Calculated properties

compound, symmetry, system, method, remark, result
P substituting for Ti at the coincidence interface of C54 TiSi2(001) with Ti-terminated TiN(111), -, "one solute atom per 1.38 nm², matched at 7:19 surface cells, rotated by 4.2°, TiN strained by -3.1% and -3.6%, with a the shortest axis and c the longest", DFT (PBEsol), "not checked against measurements; an idealized interface, with no sites tried inside the TiN; the host has moments that may be an artifact; the interface was relaxed in a higher electronic state", "lowest segregation energy, referenced to a substitutional site in bulk TiSi₂ (negative values favour segregation) -3.45 eV"
"atomic F adsorbed on Si0.5Ge0.5(100), with OH on each dimer's Si and H on its Ge, on alternate sides of the row", -, surface concentration 0.82E14 cm-2, RPBE-D3//r2SCAN+rVV10, not checked against measurements; one random arrangement of the alloy; a bond of the surface opens, adsorption energy E_ads (negative = exothermic) -4.08 eV; adsorption energy referenced to half a gas-phase F₂ molecule -3.10 eV
I-covered HfN(100) surface with Hf/N termination (atomic I adlayer), -, surface cell area 1.03 nm², rev-vdW-DF2, lies above a mixture of thinner and denser layers in rev-vdW-DF2; the program warned about an electronic state, "work function at an adsorbate density of 6.8 nm⁻² 5.00 eV; Δq_Bader per adsorbate (mean, negative for electron gain) at 6.8 nm⁻² -0.48 e"
cubic zinc-blende GaN with 8.33% of the cations substituted by Ca and 8.33% by Si, -, "zero external stress, random alloy modelled by one Ga₄₀Ca₄Si₄N₄₈ SQS", r2SCAN meta-GGA, not checked against measurements, ΔE relative to wurtzite -3.6 meV per formula unit
SrTiO₃ in its perovskite form, -, "(111) film clamped to the lattice of BaSnO3, space group Cc, pseudocubic axes a ≤ b ≤ c", DFT (PBEsol), the same calculation in PBEsol on the r2SCAN+rVV10 structure missed its lab check, ε∞ along a 5.20; ε∞ (E ∥ b) 5.30; ε^∞_cc 5.31
CH₂C* → CHC* + H* on the Si/Ti-terminated C54-TiSi₂(131) surface (lattice parameters a < b < c), -, -, r2SCAN+rVV10//rev-vdW-DF2, not checked against measurements, reaction energy with each species adsorbed separately 0.53 eV
amorphous Ga-Zn oxide (Ga:Zn = 1:5), -, "Zn atom (neighbours O at 1.89, 1.89, 1.97 and 2.27 Å; nearest metal Zn at 2.52 Å; 2.69 Å from the defect) at an O vacancy (charge +1; the missing O was bonded to 1 Ga and 3 Zn; nearest metals Ga at 1.7 Å, Zn at 1.9 Å, Zn at 2.2 Å, Zn at 2.7 Å and Zn at 3.3 Å)", LAK on r2SCAN geometries, not checked against measurements; a learned potential made the glass; the structure isn't a minimum in HSE06; the isotropic part lacks core polarization; this form is never the stable one in HSE06, isotropic value of the ⁶⁷Zn hyperfine A tensor -7.5 MHz; principal ⁶⁷Zn HFCC (smallest in magnitude) -7.0 MHz; principal ⁶⁷Zn hyperfine coupling constant of intermediate magnitude -7.6 MHz; ⁶⁷Zn hyperfine coupling Azz (largest-magnitude principal value) -8.0 MHz
the gas-phase reaction SiMe3(OEt) → SiMe3(OH) + C2H4, -, -, r2SCAN-D4//PBE0-D3(BJ), not checked against measurements, single-step enthalpy barrier at 298 K 248.5 kJ/mol
O interstitial in amorphous InGaZnO₄, -, "where the defect of charge 0 is a peroxide species, first O coordinated to Ga at 1.94 Å and In at 2.21 Å, second to In at 2.10 Å and Zn at 2.17 Å", HSE06 hybrid DFT, "a learned potential made the glass; not checked against measurements, and a related check on crystals missed; a single hole may be bound too weakly; one site in one model", correlation energy U -0.66 eV
"InMe3 adsorbed on Si(100)-(2×1), with one OH and one H on each dimer, and every OH on the same side of the row", -, "adsorbed without dissociation, 0.85/nm²", r2SCAN+rVV10, -, "surface preparation energy (distortion to the adsorption geometry) 0.10 eV; adsorbate preparation energy 0.07 eV; adsorbate-slab interaction energy, excluding deformation energies -1.08 eV; Ec^nl contribution to E_ads -0.33 eV"
an isolated pair of neutral Mg and Pb atoms, -, "lowest electronic state found, head-on collision, by centre-of-mass energy", scalar-relativistic LDA, "not checked against measurements; lacks spin-orbit coupling, which matters here", minimum interatomic separation R_min in a collision at 1 eV 2.051 Å; minimum interatomic separation R_min in a collision at 3 eV 1.896 Å; minimum interatomic separation R_min in a collision at 10 eV 1.633 Å; minimum interatomic separation R_min in a collision at 30 eV 1.349 Å; minimum interatomic separation R_min in a collision at 100 eV 1.055 Å
T-phase (P42/nmc) ZrO₂ (101) film with 2 layers of metal ions and vacuum on both sides, -, "Miller indices refer to a 3.6 × 3.6 × 5.2 Å cell, 4 O per 45 Å² cell on each surface replaced by 2 F each", r2SCAN+rVV10, "not checked against measurements; the film left that phase as it relaxed, and what it became depends on the search; the phase may yet survive in DFT", "separation of cation layers 1 and 2 (layer 1 outermost, mean of the two faces) 3.720 Å"
amorphous SiO2 with 4.1 OH per nm², -, "O atom (in C4H10AlO; bonded to C and Al; accepting an H bond from O) of reacted AlMe2(OiPr) (split into C4H10AlO (on O) and CH3 (on Si)), coverage 0.69 per nm²", r2SCAN ΔSCF on r2SCAN+rVV10 geometries, "its lab check passed, but had no case like this; one small patch, and a learned potential made the glass; the surface is metastable, as it has a lower form; other products may be lower", "O 1s binding energy (referenced to the vacuum level of the adsorbate-free surface, calibrated to one measured line) 537.44 eV; O 1s CLS relative to the substrate component -0.77 eV; initial-state contribution to the O 1s core-level shift relative to the substrate peak -0.48 eV; final-state term of ΔEB(O 1s) relative to the substrate peak -0.29 eV"
bimolecular oxidative-addition reaction between W(CO)₅(g) and H₂O(g) producing WH(OH)(CO)₅(g), -, -, ωB97M-V//ωB97X-D3(BJ), this method missed its lab check on activation energies, activation enthalpy ΔH‡ at 298 K for the singlet pathway from isolated reactants 76.1 kJ/mol
"dissociative electron ionisation of an isolated LiBr molecule into Li⁺, neutral Br and 2 outgoing electrons", -, -, CCSD(T)//ωB97X-D3(BJ), not checked against measurements, thermochemical threshold at 0 K 9.58 eV
an isolated pair of neutral Tc and Ba atoms, -, "lowest electronic state found, head-on collision, by centre-of-mass energy", scalar-relativistic MP2, "not checked against measurements; less sure, as one determinant describes the pair poorly; far from CCSD(T), as second order isn't enough", minimum interatomic separation R_min in a collision at 1 eV 1.900 Å; minimum interatomic separation R_min in a collision at 3 eV 1.816 Å
alpha-Si₃N₄, -, "hafnium substitutional on silicon (Hf_Si), at the 6c position, 4 × N at ⟨d⟩ = 1.74 Å", G0W0 from r2SCAN + r2SCAN relaxation energies, "spin-orbit coupling matters here, and is left out; less sure for a partly filled d or f shell; the host's gap may be too narrow; not converged with the cell's size; not checked against measurements", acceptor ionization energy (0/1-) 5.66 eV
CoSi, P2₁3, "freestanding 0.66-nm-thick (100)-oriented thin film, 12-atomic-layer slab, both surfaces Co/Si-terminated and cut 1.32 Å above the next Co/Si layer, T = 300 K, transport along the lower-conductance in-plane <100> direction, projected onto atomic spheres", r2SCAN meta-GGA, "magnetic here, unlike the bulk, perhaps spuriously; functionals differ widely on its moments", "layer-resolved ballistic conductance fraction (layer 1 from the top, Si plane) 2.8 %; layer-resolved ballistic conductance fraction (layer 2 from the top, Co plane) 13.9 %; layer-resolved ballistic conductance fraction (layer 3 from the top, Co plane) 14.0 %; layer-resolved ballistic conductance fraction (layer 4 from the top, Si plane) 1.3 %; layer-resolved ballistic conductance fraction (layer 5 from the top, Si plane) 1.2 %; layer-resolved ballistic conductance fraction (layer 6 from the top, Co plane) 13.2 %"
Ti(NH)I* + H* → Ti(NH)* + HI* on TiN(100) (N/Ti termination), -, -, RPBE//rev-vdW-DF2, "no saddle, and the path may rise further; the top lies below the separated reactants or products", proposed-path barrier height with the reactants adsorbed far apart as the zero of energy 2.44 eV
bare RuAl(110) surface, -, "C atom (bonded to H and 2 C, and to Ru of the surface; one of 2 alike) of intact adsorbed thiophene, areal coverage of 1.00 per square nanometer", r2SCAN ΔSCF on r2SCAN+rVV10 geometries, "its lab check passed, but had no case like this; at best metastable, as a reacted form is lower", "EB(C 1s) (EF = 0, calibrated to one experimental line) 284.12 eV"
reconstructed fluorinated β-Ga₂O₃(010) with terminal and bridging F after adsorption of 4.4 HF/nm², -, "removal of one surface atom as H2O(g), 1.37 nm² surface cell", RPBE//r2SCAN+rVV10, "not checked against measurements; a rebuilt layer, which a real surface needn't reach; an upper bound", "ΔE_rem (minimum over sites found, any ligands supplied by the surface) 1.03 eV"
"reaction in water in which H₂O₂, acting with the F⁻ anion, oxidizes the Ge–Si bond of GeH₂(SiH₃)-SiH₃ (a molecular model of SiGe)", -, "extra explicit H2O: 3, etchant: 1 M and preassociated, oxidation: multistep", r2SCAN-D4/SMD//B3LYP-D4, this method missed its lab check; ωB97M-V's barriers for Ge and SiGe are far above those from measured etch rates, ΔG‡ at 25 °C (maximum rise in G from the reactants or any prior minimum) 70.3 kJ/mol; common logarithm of the transition-state theory (TST) rate per bond per second with 1 molar pre-associated etchant at 25 °C 0.5
dissociative attachment process e + GaCl₂(OCH₂CF₃) → Cl⁻ + GaCl(OCH₂CF₃) in the gas phase, -, -, ωB97M-V//ωB97X-D3(BJ), not checked against measurements, thermochemical threshold at 0 K 0.63 eV
amorphous In-Ga-Zn oxide (In:Ga:Zn = 1:2:1), -, "In atom (neighbours O at 2.13, 2.15, 2.16, 2.19, 2.20 and 2.26 Å; nearest metal Zn at 2.90 Å; 5.13 Å from the defect) at an O vacancy holding one H (charge 0; as H on metal; the missing O was bonded to 1 In and 2 Ga; nearest metals In at 1.5 Å, Ga at 1.8 Å, Zn at 2.3 Å, Ga at 2.8 Å and Zn at 3.7 Å)", HSE06 on r2SCAN geometries, not checked against measurements; a learned potential made the glass; this method's Ga and In couplings were 30 to 70% too small in two measured radicals; the isotropic part lacks core polarization; this form is never the stable one in HSE06, a_iso(¹¹⁵In) 38.3 MHz; ¹¹⁵In HFCC (smallest-magnitude principal component) 35.9 MHz; principal hyperfine parameter Aii of ¹¹⁵In (second largest in magnitude) 35.9 MHz; principal hyperfine parameter Aii of ¹¹⁵In (largest in magnitude) 43.1 MHz
bare molybdenum(110), -, "reaction [C4H7O]* + Hf(NMe2)4 → NMe2* + [C4H7O]Hf(NMe2)3* (Hf(NMe2)4 = tetrakis(dimethylamido)hafnium) at a full inhibitor layer of butanal (bound by butanal → C4H7O* + ½ H2; 5.9 per nm²), less one molecule per cell,, in-plane cell area 1.54 nm², pressure of the gas 10 Pa", transition-state theory on optB88-vdW//r2SCAN+rVV10, "not checked against measurements; from a constrained structure, not a true saddle; with estimated vibrations", log10[k(250 °C)/s⁻¹] for the adsorbed precursor state reacting -30.2
the aqueous equilibrium [Cd(H2O)7]²⁺ + NH2OH ⇌ [Cd(NH2OH)(H2O)5]²⁺ + 2 H2O, -, "ligand, in any protonation state: hydroxylamine", PBE0-D3(BJ)/SMD//B3LYP-D4 with no outer waters, the same calculation in ωB97M-V/SMD missed its lab check; the method's mean absolute error on like measurements is 8.8 log units, decadic logarithm of the complexation constant at 25 °C 3.8
the gas-phase dissociation GeMe(NH2)3 → Ge(NH2)3 + CH3, -, -, CCSD(T)//ωB97X-D3(BJ), not checked against measurements, dissociation energy at 0 K 3.40 eV
the gas-phase dissociative ionization e⁻ + TaCl4(OSiH3) → TaCl4 + SiH3O⁺ (rearranged) + 2 e⁻, -, -, B2GP-PLYP-D3(BJ)//ωB97X-D3(BJ), not checked against measurements, thermochemical threshold at 0 K 11.06 eV
superlattice of alternating (110) layers of perovskite SrTiO₃ and LaAlO₃, -, "1 and 1 cation planes in turn, stress-free, space group Pmma, pseudocubic axes a ≤ b, single domain at 0 K and fixed strain", DFT-LDA, the same calculation in r2SCAN+rVV10 missed its lab check; its symmetry isn't settled; omits the quantum motion that keeps real SrTiO3 non-polar, avg. static dielectric constant κ 39.0; ε⊥(ω = 0) normal to the layers 48.1; a-axis static dielectric constant 36.0; zero-frequency dielectric constant for E ∥ b 36.0; static permittivity εc 45.1
amorphous In-Ga-Zn oxide (In:Ga:Zn = 2:2:1), -, "In atom (bonded to 5 O at 2.04 to 2.19 Å), defect-free, quenched sample 6", r2SCAN with semicore states, "such values missed their lab check, which had only other elements; a learned potential made the glass; the sign means little, as η is near 1", C_Q(¹¹⁵In) 240 MHz
α-Al₂O₃, R-3c, "scandium substitutional on aluminum (Sc_Al), charge 0, atom: O with 3 Al at 1.84 to 1.98 Å and 1 Sc at 2.13 Å, 2.1 Å from the defect", PBEsol ΔSCF on r2SCAN geometries, such values missed their lab check, "EB(O 1s) − EB(O 1s, perfect crystal) -0.25 eV"
"H + InF₃ → HF + InF₂ (abstraction, gas phase)", -, -, PW6B95-D3(BJ)//ωB97X-D3(BJ), -, enthalpy change of the reaction at 298 K -145.7 kJ/mol